r2SCAN run on Ga4V2O11 (P213) finished: density = 3.81 g/cm³, energy above competing phases = 142 meV/atom, cohesive energy = 5.17 eV/atom